Within HSE06, Cu2SnBr6 in R-3 is found to have a computed minimum direct band gap of 1.17 eV.

Within r2SCAN, perovskite barium hafnium sulfide is found to have a computed minimum direct band gap of 1.57 eV.

thallium tantalum selenide (Tl3TaSe4) in P-43m was studied in HSE06, where its computed minimum direct band gap equals 3.92 eV.

Within r²SCANh, BeLi2Cl4 in I-4 is found to have a computed minimum direct band gap of 7.62 eV, a crystal density of 1.89 g cm⁻³ and a decomposition energy ΔEd (compound minus competing phases) of 20 meV/atom.